Simulation summary

[DFT-r2SCAN] SrPd₂AsP (I4mm, no. 107), neutral Sr interstitial, 25 atoms per supercell: max. displacement of host atoms = 2.505 Å
[DFT-PBEsol] delta-MoN (P6₃mc, no. 186), neutral N interstitial, 32 atoms per supercell: max. displacement of host atoms = 0.335 Å
[DFT-PBE] IrPtSi₂ (P2₁/m, no. 11), neutral C at an interstitial site, 32 atoms per supercell: max. displacement of host atoms = 0.759 Å
[DFT-PBE] thenardite (Na₂SO₄), neutral O interstitial, 28 atoms per supercell: max. displacement of host atoms = 0.705 Å
[DFT-PBEsol] rutile MgF2 (P42/mnm), neutral H interstitial, 24-atom cell: max. displacement of host atoms = 0.180 Å
[DFT-PBE] zinc-blende ZnS (F-43m), neutral Zn interstitial, 32-atom cell: max. displacement of host atoms = 0.224 Å
[DFT-PBE] CuPt-ordered InAlP2 (R3m), neutral Li interstitial, 28-atom cell: max. displacement of host atoms = 0.075 Å
[DFT-PBE] GeSi₅N₈ (Pm, no. 6), neutral N interstitial, 42 atoms per supercell: max. displacement of host atoms = 0.531 Å
[DFT-PBEsol] ZrTa₄C₅ (I4/m, no. 87), neutral O at an interstitial site, 30 atoms per supercell: max. displacement of host atoms = 0.540 Å
[DFT-PBE] Na3Cl2I (P-3m1), neutral H interstitial, under +2.4% of biaxial strain in the (0001) plane (on the ordered crystal's own axes), 24-atom cell: max. displacement of host atoms = 0.151 Å
[DFT-r2SCAN] ZnCd₃Se₄ (P-43m, no. 215), neutral H at an interstitial site, 32 atoms per supercell: max. displacement of host atoms = 0.643 Å
[DFT-r2SCAN] CuAu-ordered CuInSe₂, neutral He at an interstitial site, 32 atoms per supercell: max. displacement of host atoms = 0.083 Å
[DFT-PBEsol] SiGe (P1, no. 1), neutral O at an interstitial site, 32 atoms per supercell: max. displacement of host atoms = 0.434 Å
[DFT-r2SCAN] calcite-type FeBO₃ (R-3c, no. 167), neutral O interstitial, 40 atoms per supercell: max. displacement of host atoms = 0.729 Å
[PBE+D3(BJ)] 1T-PtSe₂ (P-3m1, no. 164), neutral Pt interstitial, 27-atom supercell at -1.5% (0001) epitaxial strain: max. displacement of host atoms = 0.240 Å
[DFT-PBE] CdInAlO₄ (R3m, no. 160), neutral O vacancy (site 2 of 4), 28 atoms per supercell: max. displacement of host atoms = 0.261 Å
[rev-vdW-DF2] TaMoSe₃Te (P3m1, no. 156), neutral Mo interstitial, 24 atoms per supercell: max. displacement of host atoms = 3.171 Å
[rVV10] TiSnSe₄ (P3m1, no. 156), neutral Ti interstitial, 24 atoms per supercell: max. displacement of host atoms = 0.210 Å
[DFT-PBE] BaPdF4 (I4/mcm), neutral H interstitial, 24-atom cell: max. displacement of host atoms = 0.409 Å
[DFT-PBEsol] HfTi₂VO₈ (P2/m, no. 10), neutral Li at an interstitial site, 24 atoms per supercell: max. displacement of host atoms = 0.339 Å
[DFT-r2SCAN] ScInSi2O7 (C2), neutral Si interstitial, 33-atom cell: max. displacement of host atoms = 0.664 Å
[DFT-PBEsol] ZrWAlC (P-6m2, no. 187), neutral N at an interstitial site, 32 atoms per supercell: max. displacement of host atoms = 0.090 Å
[r2SCAN+rVV10] SnGe₄SeTe₄ (Cm, no. 8), neutral Sn interstitial, 30 atoms per supercell: max. displacement of host atoms = 1.764 Å
[DFT-PBEsol] ZrWN₂ (P-6m2, no. 187), neutral Zr interstitial, 32 atoms per supercell: max. displacement of host atoms = 0.327 Å
[DFT-PBE] NbP (I4₁md, no. 109), neutral Nb interstitial, 36 atoms per supercell: max. displacement of host atoms = 2.108 Å
[DFT-r2SCAN] Ba₂LaTaO₆ (R-3, no. 148), neutral Li at an interstitial site, 30 atoms per supercell: max. displacement of host atoms = 0.530 Å
[DFT-PBEsol] rutile GeO₂, neutral Li at an interstitial site, 24 atoms per supercell: max. displacement of host atoms = 0.165 Å
[DFT-r2SCAN] Y₂Pd₂Pb (P4/mbm, no. 127), neutral Pd interstitial, 30 atoms per supercell: max. displacement of host atoms = 0.556 Å
[DFT-r2SCAN] benitoite (BaTiSi₃O₉), neutral Li at an interstitial site, 28 atoms per supercell: max. displacement of host atoms = 0.291 Å
[DFT-PBE] Nb5Si3 (P63/mcm), neutral Nb vacancy (15-fold site), 32-atom cell: max. displacement of host atoms = 0.177 Å
[DFT-PBE] InAlN2 (P3m1), neutral N interstitial, under +1.5% of biaxial strain in the (0001) plane (on the ordered crystal's own axes), 36-atom cell: max. displacement of host atoms = 0.712 Å
[DFT-r2SCAN] InAlPAs (R3m, no. 160), neutral As interstitial, 32 atoms per supercell: max. displacement of host atoms = 0.710 Å